First-principles data

| Compound | Symmetry | Case | Method | Remark | Result |
|---|---|---|---|---|---|
| InF₃ in its bulk form | R-3c | etch reaction InF3(s) + CH3CN(g) → InF3(CH3CN)(g) | r2SCAN+rVV10 | - | overall reaction energy per atom removed 2.48 eV |
| amorphous indium gallium zinc oxide with an atomic ratio of In:Ga:Zn = 1:4:1 | - | O atom (neighbours Ga at 1.86 Å (which has 4 O), Ga at 1.92 Å (5 O), In at 2.09 Å (5 O)), pristine structure from quench run 2, 1 eV line broadening, absolute energy scale set by the measured peak of ZnO | LAK with a full core hole on r2SCAN geometries | not checked against measurements; a learned potential made the glass | peak cross-section of the O K-edge absorption (1st of 2 peaks) 0.77 Mb; peak cross-section of the O K-edge absorption (2nd of 2 peaks) 1.07 Mb |
| ZnO | - | Ga dopant on a Zn site neighboring a vacancy on the Zn sublattice (GaZn–VZn), total magnetic moment 1 μB for q = 0 and 0 μB for q = -1 | DD-r2SCAN | the carrier changes its orbital on the way; such barriers missed their lab check, and real ones can be far lower | classical capture barrier from the configuration-coordinate curves (electron capture at charge 0) 0.24 eV; Marcus capture barrier (electron capture at charge 0) 0.39 eV; Marcus capture barrier (hole capture at charge -1) 0.06 eV |
| ordered Hf₀.₅Zr₀.₅O₂ | Pc | F dopant on an O site neighboring a W dopant on a Hf site (FO–WHf), polar orthorhombic phase, Hf and Zr in alternate (001) planes, charge +1, spin 1, on the O site with 2 Hf and 1 Zr at a mean 2.11 Å, about C1 symmetry, nucleus: W with 6 O at 2.02 to 2.22 Å and 1 F at 2.14 Å, part of the defect and with the most spin | PBEsol on HSE06 geometries | transition-metal guests' couplings missed their lab check; much of the isotropic part may be the PAW potential's error; the PAW potential made test molecules' isotropic parts too large; the orbital term is left out, and may be large; the isotropic part lacks core polarization | isotropic ¹⁸³W hyperfine coupling a -119 MHz |
| β-Si₃N₄(0001) substrate with reactive-site densities of 6.0 NH₂/nm² and 6.0 NH/nm² | - | reaction N-SiH2(NEt2)* + NH2 → N-SiH(NH2)(NEt2)* + H (ligand's substitution by a radical; following N-H* + SiH2(NEt2)2 → N-SiH2(NEt2)* + HNEt2; the grafted Si is bonded to one NH of the surface), surface supercell of 1.50 nm² | HSE06-D3(BJ)//r2SCAN+rVV10 with a ωB97M-V cluster correction | not checked against measurements; a barrierless path may exist; a higher saddle may lie on the way; a lower path may exist; an electron probably moves on adsorption; the surface has already gained unpaired spins | activation barrier (from the adsorbed state) 0.59 eV |
| (Na, Ta) co-substituted perovskite CaTiO₃ (2 Na on Ca sites and 2 Ta on Ti sites per 8 formula units) | - | one SQS supercell relaxed to zero stress, P1 symmetry, pseudocubic a ≤ b ≤ c | PBEsol | not checked against measurements; the perovskite cell's tilts and polarity may come from its cation order | mean bond angle at the anions that join octahedra 154.0 degrees; largest deviation of a cell angle from 90° 1.1 degrees |
| AlAs | - | vacancy on the As sublattice neighboring H at an interstitial site (V_As–Hᵢ), charge -1, Cs symmetry, local vibrational mode: the 3rd highest of 5, a bend or wag of H across its bonds to Al and Al | r2SCAN | - | share of the mode's kinetic energy (on the defect's H) 0.87; share of the mode's kinetic energy (on an Al 1.64 Å from the defect's H) 0.06; share of the mode's kinetic energy (on an Al 1.87 Å from the defect's H) 0.03; angle of the motion from a ⟨100⟩ direction (for the defect's H) 20 degrees |
| sinoite (Si₂N₂O) | - | C dopant on a N site neighboring a C dopant on a N site (CN–CN), lowest formation energy configuration for each q | DD-r2SCAN | not checked against measurements | relaxation volume (charge +2, Fermi level at the valence band top) 3.4 Å³; relaxation volume (charge +2, Fermi level at the conduction band bottom) 23.7 Å³; slope of the formation energy with tensile biaxial strain in the (001) plane (charge +2, Fermi level at the valence band top) 122 meV/%; slope of the formation energy with tensile strain under uniaxial stress along [100] (charge +2, Fermi level at the valence band top) -26 meV/% |
| aqueous-phase scission of the tungsten–oxygen bond in WO₂(OH)-OWO₂OH (a molecular model for WO₃) by the F⁻ ion | - | no additional explicit H2O molecules, 1 mol/L etchant, path in which the incoming group first binds to the metal | B3LYP-D4/C-PCM | this method missed its lab check; the metal has fewer neighbors than in many solids, so may react far more easily than its film; the metal may hold too few waters; with so few waters the barrier may be far off; ωB97M-V's barriers on metals are below measured ones; forms with a further bridge, which can be much lower, were left out | Gibbs energy rise at 25 °C (between the two points that set ωB97M-V's barrier) 30.2 kJ/mol |
| bare h-La₂O₃(0001) | - | Hf atom (bonded to 4 Cl, and to O of the surface) of intact adsorbed HfCl4, adsorption density 0.83 nm⁻² | r2SCAN ΔSCF on r2SCAN+rVV10 geometries | not checked against measurements; a little less sure, as it converged slowly; less sure for a transition metal in a compound | core-level Hf 4f7/2 binding-energy shift (relative to Hf bonded to 4 Cl in gaseous HfCl4) -2.68 eV; final-state (screening) part of the Hf 4f7/2 shift (relative to Hf bonded to 4 Cl in gaseous HfCl4) -1.11 eV |
| cubic BAs | F-43m | interstitial Ni, in the lowest form on its migration path | r2SCAN | not checked against measurements | isotropic principal value of the elastic dipole (positive if it expands the crystal) (charge 0) 7.0 eV |
| F/GaAs(110) with 11.8 F atoms nm⁻² adsorbed on the originally clean surface | - | reaction HF(g) → F(surface) + 1/2 H2(g), cell area 1.35 nm² | r2SCAN+rVV10 | this method missed its lab check on metals; a rebuilt layer, which a real surface needn't reach | mean reaction energy (from zero up to this coverage) -0.72 eV |
| HfSiO₄ | I4₁/amd | antisite Si on the Hf sublattice neighboring a vacancy on the O sublattice (SiHf–VO), charge +1, spin 1/2, about Cs symmetry, nucleus: O with 1 Si at 1.63 Å and 2 Hf at 2.20 to 2.23 Å, 1.63 Å from the atom with the most spin | PBEsol on HSE06 geometries | this charge is never the stable one | isotropic ¹⁷O hyperfine coupling a -61.0 MHz; axial ¹⁷O hyperfine coupling b (A∥ = a + 2b) -14.1 MHz; quadrupole coupling eQVzz/h of ¹⁷O 3.32 MHz; net spin on the atom (in its Voronoi cell) 0.092 electrons |
| amorphous Ga-Zn oxide (Ga:Zn = 5:1) | - | O atom (of those within 4 Å) whose 1s level changes most at interstitial H (charge -1) | LAK on r2SCAN geometries | such values missed their lab check; a learned potential made the glass; some sites include a lasting rearrangement of the glass; most sites probably have a lower form | size of the quadrupole coupling C_Q of ¹⁷O (mean over 32 sites) 4.58 MHz; size of the quadrupole coupling C_Q of ¹⁷O (lowest of 32 sites) 2.42 MHz; size of the quadrupole coupling C_Q of ¹⁷O (highest of 32 sites) 6.08 MHz; scatter (1σ) of the size of the quadrupole coupling C_Q of ¹⁷O (over 32 sites) 1.06 MHz; size of the quadrupole coupling C_Q of ¹⁷O (mean over the 8 sites where it's bonded to 2 Ga and 1 Zn) 4.92 MHz; size of the quadrupole coupling C_Q of ¹⁷O (mean over the 18 sites where it's bonded to 3 Ga) 4.84 MHz |
| GaN | - | Ge dopant on a Ga site neighboring a Mn dopant on a Ga site (GeGa–MnGa), total magnetic moment 3 μB for q = +2 and 4 μB for q = +1 | HSE06 | the pair isn't bound at some charges | transition level above valence band (+2/+1) 0.45 eV; transition level below conduction band (+2/+1) 2.77 eV |
| MoC | P6̄m2 | Ta dissolved, rich limits from the elemental reference phases or the onset of spontaneous vacancy formation, neglecting secondary compound phases | RPBE on r2SCAN geometries | not checked against measurements; this route is in doubt | equilibrium activation energy of diffusion as an interstitial, from its most stable site (Mo-rich) 12.27 eV; equilibrium activation energy of diffusion as an interstitial, from its most stable site (C-rich) 12.64 eV |
| hydroxylated α-Al₂O₃(0001) surface with 15.3 nm⁻² of bridging OH | - | reaction O-H* + Ti(OEt)4 → O-Ti(OEt)3* + EtOH (first ligand exchange), simulation cell of area 1.37 nm² | RPBE//r2SCAN+rVV10 | r2SCAN+rVV10 missed its lab check on barriers | activation barrier (from the adsorbed state) 0.79 eV; transition-state energy (relative to the separated reactants) 1.27 eV; reverse barrier (from the adsorbed products) 0.58 eV; overall barrier (largest rise from any state to a later one, desorption included) 1.27 eV |
| reaction Zr(N(CH3)2)3(Cp)* → Zr(N(CH3)2)3* + (Cp)* on Al-terminated D023-ZrAl3(110) | - | - | harmonic transition-state theory on RPBE//rev-vdW-DF2 | only an estimate, as no saddle converged; the reactant is unbound in this method, so this means little | log10 of the forward rate constant in s⁻¹ (200 °C) 3.0; log10 of the forward rate constant in s⁻¹ (300 °C) 5.0; log10 of the forward rate constant in s⁻¹ (400 °C) 6.4 |
| O₃ adsorbed on an α-cristobalite SiO₂(101) slab carrying 4.9 NH₂ per nm² | - | coverage 0.61 per nm², reacted: split into NOH2 (with NH2 from the surface, unbound) and O2 (on Si), 1 O-O bond opened | HSE06-D3//r2SCAN+rVV10 | not checked against measurements; the surface is metastable, as it has a lower form; other products may be lower | reactive adsorption energy from the gas (negative if exothermic) -1.17 eV |
| normal Al–O bond near the Al₂O₃/InAs interface on the In-terminated (001) face | - | 2.4 Å into the amorphous Al2O3 from interface 1, the upper cation-terminated (001) face of InAs against Al2O3, total charge 0, reaction: among the atoms of Al-O + H2, a step that breaks O-Al, O-Al, Al-O, Al-O, Al-O, Al-O and H-H and forms In-H, Al-O, Al-O, O-Al and O-H | HISS + transition-state theory with a kT/h prefactor | one path at one site in one model; a more direct path may be much lower; an end point may not be fully relaxed; HSE06 and r2SCAN have different tops; not checked against measurements | log10 of the zero-point-corrected forward rate per second (at 125 °C) 5.2; log10 of the zero-point-corrected forward rate per second (at 400 °C) 8.6; log10 of the zero-point-corrected reverse rate per second (at 125 °C) 8.1; log10 of the zero-point-corrected reverse rate per second (at 400 °C) 10.3 |
| C2/m β-Ga₂O₃ with 8.33% Mn-for-Ga substitution (3.2×10²¹ dopants per cm³) | - | ordered array of neutral impurities, 6 nearest-neighbor O, pure host's r2SCAN lattice, local symmetry Cs, spin-orbit coupling neglected | LAK on r2SCAN geometries | not checked against measurements; another form is close in energy, and other methods may prefer it | magnetic moment per dopant 4 μB; magnetic moment on Mn 3.70 μB; magnetic moment on Mn's neighbors 0.12 μB |
| O interstitial near the amorphous Al₂O₃/amorphous SiO₂ interface | - | 4.7 Å from interface 1 inside amorphous Al₂O₃, coordinated by 2 Al + 1 O in the +1 charge state and by 3 Al in the -2 state, Fermi level at the a-Al₂O₃ valence-band maximum, isolated O₂ molecule as reference | r2SCAN | one site in one model; includes a wider rearrangement of the stack; not converged with the cell's size; not checked against measurements | formation energy (charge -1) 1.60 eV |
| Si₂CN₄ | Aea2 | Ag dopant on a Si site (AgSi) | r2SCAN | this charge state isn't settled | distance from the Ag atom to its nearest neighbour, N (charge -1) 2.00 Å; displacement of the Ag atom from the lattice site (charge -1) 0.63 Å |
| GaP | - | Au dopant on a Ga site (AuGa), charge +1, spin 3/2, about Td symmetry, nucleus: Ga with 4 P at 2.36 Å, 9.44 Å from the atom with the most spin, mean of 4 alike | r2SCAN on HSE06 geometries | the ground state is unsure | net spin on the atom (in its Voronoi cell) 0.000 electrons |